Simulation summary

1. clean W(100) surface, one impact of a neutral 15 eV He atom, incident along the normal, on a line that passes 0.53 Å from W at the top and 1.73 Å from W 1.5 Å below the top, slab at 0 K: r2SCAN molecular dynamics (remark: not checked against measurements; one trajectory, not a mean) final count N_broken of broken slab bonds 0.00
2. ML MoS2, one impact of a neutral 25 eV Ar atom, incident along the normal, aimed at a point 0.1 Å from the highest Mo atom, on a line that passes 1.77 Å from S at the top and 1.80 Å from S at the top, slab at 0 K: r2SCAN molecular dynamics (remark: not checked against measurements; one trajectory, not a mean) final count N_broken of broken slab bonds 0.00
3. clean Pt(111) surface, one impact of a neutral 6.8 eV Xe atom, incident at 30° from the normal, on a line that passes 0.85 Å from Pt at the top and 1.93 Å from Pt at the top, slab at 0 K: r2SCAN molecular dynamics (remark: not checked against measurements; one trajectory, not a mean) final count N_broken of broken slab bonds 0.00
4. clean Ru(0001) surface, one impact of a neutral 25 eV F atom, incident along the normal, aimed at a point 0.1 Å from the highest Ru atom, on a line that passes 0.10 Å from Ru at the top and 1.48 Å from Ru 2.0 Å below the top, slab at 0 K: r2SCAN molecular dynamics (remark: not checked against measurements; one trajectory, not a mean) final count N_broken of broken slab bonds 0.00